When the (100) surface of KO3I (space group P21/m) (8.3 Å film) is calculated with WC, the electron affinity is 2.76 eV.